Computed values

Within PBEsol ΔSCF on r2SCAN+rVV10 geometries, a Cl atom (in Cl3HHfInO2; bonded to Hf; accepting 2 H bonds from O) of the adsorbed product of the step In-O-H* + HfCl4 → In-O-HfCl3* + HCl (earlier: InMe3 binds at O-H and loses Me as CH4, then H2O replaces the grafted group's Me with OH, releasing CH4 (twice)) on silanol-terminated SiO$_2$ (α-cristobalite, (101) face) with 4.9 single ≡Si–OH sites per nm² (adsorption density 0.61 nm⁻²) (remark: its lab check passed, but had no case like this; the product may have lower forms) is found to have a core-level Cl 2p3/2 binding energy (from the vacuum level of the adsorbate-free surface, calibrated to one measured line) of 204.95 eV.

A Cl atom (bonded to Mo) of intact adsorbed MoO2Cl2 on amorphous InGaZnO$_4$ with a surface OH density of 6.9 nm⁻² (adsorption density 0.86 nm⁻²) was studied in PBEsol ΔSCF on r2SCAN+rVV10 geometries (remark: its lab check passed, but had no case like this; one small patch, and a learned potential made the glass; the surface is metastable, as it has a lower form; partly dissociated, with a bond stretched by over 18%; at best metastable, as a reacted form is lower; a bond of the surface opens), where its core-level Cl 2p3/2 binding energy (from the vacuum level of the adsorbate-free surface, calibrated to one measured line) equals 203.47 eV.

Within r2SCAN ΔSCF on r2SCAN+rVV10 geometries, a Cl atom (bonded to Si and Co of the surface) of reacted TiCl4 (split into Cl3Ti (on Co and Si) and Cl (on Co and Si)) on bare CoSi$_2$(111) slab whose topmost trilayer is Si–Co–Si (adsorption density 0.91 nm⁻²) (remark: its lab check passed, but had no case like this; other products may be lower) is found to have a core-level Cl 2p3/2 binding energy (from the Fermi level, calibrated to one measured line) of 198.92 eV.

A Cl atom (bonded to W, and to Ru of the surface; one of 4 alike) of intact adsorbed WCl5 on clean (110) surface of RuAl (adsorption density 1.00 nm⁻²) was studied in RPBE ΔSCF on r2SCAN+rVV10 geometries (remark: its lab check passed, but had no case like this; at best metastable, as a reacted form is lower), where its core-level Cl 2p3/2 binding energy (from the Fermi level, calibrated to one measured line) equals 198.52 eV.

A Cl atom (bonded to B) of intact adsorbed BCl3 on Ir(111) (clean surface) (adsorption density 0.98 nm⁻²) was studied in PBEsol ΔSCF on r2SCAN+rVV10 geometries (remark: its lab check passed, but had no case like this; at best metastable, as a reacted form is lower), where its core-level Cl 2p3/2 binding energy (from the Fermi level, calibrated to one measured line) equals 198.52 eV.

Within r2SCAN ΔSCF on r2SCAN+rVV10 geometries, a Cl atom (bonded to Si of the surface) of reacted PCl3 (split into Cl2P (on Ni and Si) and Cl (on Si)) on clean (010) face of orthorhombic NiSi (Pnma, shortest axis b) (adsorption density 0.89 nm⁻²) (remark: its lab check passed, but had no case like this; the thin slab distorts; the surface is metastable, as it has a lower form; other products may be lower) is found to have a core-level Cl 2p3/2 binding energy (from the Fermi level, calibrated to one measured line) of 198.65 eV.

Within HSE06 ΔSCF on r2SCAN+rVV10 geometries, a Cl atom (bonded to Mo; one of 2 alike) of intact adsorbed MoOCl4 on hydroxylated monoclinic HfO2(-111), with 2.3 terminal OH and 2.3 bridging OH per nm² (coverage 0.76 per nm²) (remark: its lab check passed, but had no case like this; partly dissociated, with a bond stretched by over 18%; a bond of the surface opens; less sure, as electrons probably drifted into a level that the hole pulls down) is found to have a core-level Cl 2p3/2 binding energy (from the vacuum level of the adsorbate-free surface, calibrated to one measured line) of 203.72 eV.

Within PBEsol ΔSCF on r2SCAN+rVV10 geometries, a Cl atom (in Cl2MoO; bonded to Mo, and to Co of the surface) of the adsorbed product of the step MoO2Cl2 → MoOCl2* + O* on Co(0001) (clean surface) (adsorption density 1.19 nm⁻²) (remark: its lab check passed, but had no case like this; the product may have lower forms) is found to have a core-level Cl 2p3/2 binding energy (from the Fermi level, calibrated to one measured line) of 198.80 eV.

A Cl atom (in Cl3Hf; bonded to Hf, and to Mo of the surface; one of 2 alike) of the adsorbed product of the step HfCl4 → HfCl3* + Cl* on bare Mo(110) (coverage 0.89 per nm²) was studied in PBEsol ΔSCF on r2SCAN+rVV10 geometries (remark: its lab check passed, but had no case like this; the product may have lower forms), where its core-level Cl 2p3/2 binding energy (from the Fermi level, calibrated to one measured line) equals 199.23 eV.

Within PBEsol ΔSCF on r2SCAN+rVV10 geometries, a Cl atom (in Cl3Ti; bonded to Ti, and to Rh of the surface; one of 2 alike) of the adsorbed product of the step TiCl4 → TiCl3* + Cl* on Rh(111) (clean surface) (adsorption density 1.01 nm⁻²) (remark: its lab check passed, but had no case like this; the product may have lower forms) is found to have a core-level Cl 2p3/2 binding energy (from the Fermi level, calibrated to one measured line) of 198.60 eV.

A Cl atom (in Cl3Hf; bonded to Hf, and to Pt of the surface) of the adsorbed product of the step HfCl4 → HfCl3* + Cl* on Pt(111) (clean surface) (adsorption density 0.94 nm⁻²) was studied in RPBE ΔSCF on r2SCAN+rVV10 geometries (remark: its lab check passed, but had no case like this; the program warned about the relaxation's electronic state; the product may have lower forms), where its core-level Cl 2p3/2 binding energy (from the Fermi level, calibrated to one measured line) equals 198.05 eV.

A Cl atom (in Cl2Hf; bonded to Hf, and to Al of the surface; one of 2 alike) of the adsorbed product of the step HfCl3* → HfCl2* + Cl* (earlier: HfCl4 dissociates at its bond to Cl) on pristine (0001) facet of α-phase Al$_2$O$_3$ (adsorption density 0.73 nm⁻²) was studied in r2SCAN ΔSCF on r2SCAN+rVV10 geometries (remark: its lab check passed, but had no case like this; the product may have lower forms), where its core-level Cl 2p3/2 binding energy (from the vacuum level of the adsorbate-free surface, calibrated to one measured line) equals 205.13 eV.

Within r2SCAN ΔSCF on r2SCAN+rVV10 geometries, a Cl atom (in ClH2Si; bonded to Si) of the adsorbed product of the step N-H* + SiH2Cl2 → N-SiH2Cl* + HCl on NH$_2$- and NH-covered beta-phase Si$_3$N$_4$(0001) (6.0 and 6.0 per nm², respectively) (adsorption density 0.67 nm⁻²) (remark: its lab check passed, but had no case like this; the product may have lower forms) is found to have a core-level Cl 2p3/2 binding energy (from the vacuum level of the adsorbate-free surface, calibrated to one measured line) of 204.05 eV.

A Cl atom (in Cl3Si; bonded to Si; one of 3 alike) of reacted SiCl4 (split into Cl3Si (on Si) and Cl (on Si)) on clean Si(100)-p(2×2) surface with asymmetric dimers (adsorption density 0.85 nm⁻²) was studied in HSE06 ΔSCF on r2SCAN+rVV10 geometries (remark: its lab check passed, but had no case like this; other products may be lower), where its core-level Cl 2p3/2 binding energy (from the vacuum level of the adsorbate-free surface, calibrated to one measured line) equals 204.80 eV.

A Cl atom (bonded to Si, and to Zr of the surface) of intact adsorbed SiMe3Cl on bare monoclinic ZrO2(-111) (coverage 0.75 per nm²) was studied in HSE06 ΔSCF on r2SCAN+rVV10 geometries (remark: its lab check passed, but had no case like this; at best metastable, as a reacted form is lower), where its core-level Cl 2p3/2 binding energy (from the vacuum level of the adsorbate-free surface, calibrated to one measured line) equals 205.31 eV.

Within HSE06 ΔSCF, an added Cl atom (bonded to 1 Si at 2.06 Å; 0.8 Å into the amorphous SiO2 from the interface) at a Si dangling bond (backed by three Si, a model of the Pb1 centre) with added Cl (charge 0; at the interface) in a stack of SiO2 on Si(001) (remark: atoms' shifts narrowly missed their lab check; one small model of the interface) is found to have a core-level Cl 2p3/2 binding energy (from the valence band maximum of Si, calibrated to one measured line) of 198.40 eV.

A Cl atom (bonded to 3 Ru of the surface) of reacted ClF3 (split into Cl (on Ru) and 3 × F (on Ru)) on Ru(0001), with a quarter layer of O in hcp hollows (2×2) (coverage 0.99 per nm²) was studied in PBEsol ΔSCF on r2SCAN+rVV10 geometries (remark: its lab check passed, but had no case like this; other products may be lower), where its core-level Cl 2p3/2 binding energy (from the Fermi level, calibrated to one measured line) equals 198.70 eV.

Within PBEsol ΔSCF on r2SCAN+rVV10 geometries, a Cl atom (bonded to Al; accepting an H bond from O; one of 3 alike) of intact adsorbed AlCl3 on hydroxylated MgO(111), with 13.1 bridging OH per nm² (coverage 1.09 per nm²) (remark: its lab check passed, but had no case like this) is found to have a core-level Cl 2p3/2 binding energy (from the vacuum level of the adsorbate-free surface, calibrated to one measured line) of 200.63 eV.

A Cl atom (bonded to Mo, and to 2 Cu of the surface) of intact adsorbed MoO2Cl2 on bare Cu(111) (coverage 1.14 per nm²) was studied in r2SCAN ΔSCF on r2SCAN+rVV10 geometries (remark: its lab check passed, but had no case like this; partly dissociated, with a bond stretched by over 18%; at best metastable, as a reacted form is lower), where its core-level Cl 2p3/2 binding energy (from the Fermi level, calibrated to one measured line) equals 198.18 eV.

A Cl atom (bonded to Ti, and to Al of the surface; one of 4 alike) of intact adsorbed TiCl4 on clean (10-10) surface of AlN (adsorption density 1.08 nm⁻²) was studied in PBEsol ΔSCF on r2SCAN+rVV10 geometries (remark: its lab check passed, but had no case like this; partly dissociated, with a bond stretched by over 18%), where its core-level Cl 2p3/2 binding energy (from the vacuum level of the adsorbate-free surface, calibrated to one measured line) equals 204.06 eV.

Within PBEsol ΔSCF on r2SCAN+rVV10 geometries, a Cl atom (bonded to Sn of the surface) of the adsorbed product of the step HfCl4 → HfCl3* + Cl* on bare rutile-phase SnO$_2$ (110) substrate (adsorption density 0.78 nm⁻²) (remark: its lab check passed, but had no case like this; the product may have lower forms) is found to have a core-level Cl 2p3/2 binding energy (from the vacuum level of the adsorbate-free surface, calibrated to one measured line) of 204.09 eV.

Within PBEsol ΔSCF on r2SCAN+rVV10 geometries, a Cl atom (in ClH2Si; bonded to Si) of the adsorbed product of the step O-H* + SiH2Cl2 → O-SiH2Cl* + HCl on hydroxylated wurtzite ZnO(0001), with 5.6 bridging OH per nm² (coverage 0.92 per nm²) (remark: its lab check passed, but had no case like this; the slab has an unscreened polarization field; the slab's own field lowers the top's lines by roughly 0.2 eV against the substrate's; the product may have lower forms) is found to have a core-level Cl 2p3/2 binding energy (from the vacuum level of the adsorbate-free surface, calibrated to one measured line) of 203.46 eV.

Within r2SCAN ΔSCF on r2SCAN+rVV10 geometries, a Cl atom (bonded to Hf, and to In of the surface; one of 2 alike) of intact adsorbed HfCl4 on bare InP(110) (coverage 0.68 per nm²) (remark: its lab check passed, but had no case like this) is found to have a core-level Cl 2p3/2 binding energy (from the vacuum level of the adsorbate-free surface, calibrated to one measured line) of 203.87 eV.

A Cl atom (bonded to 3 W of the surface) of reacted HfCp2Cl2 (split into C10H9ClHf (on W), H (on W) and Cl (on W)) on bare W(110) (coverage 0.88 per nm²) was studied in PBEsol ΔSCF on r2SCAN+rVV10 geometries (remark: its lab check passed, but had no case like this; other products may be lower), where its core-level Cl 2p3/2 binding energy (from the Fermi level, calibrated to one measured line) equals 199.77 eV.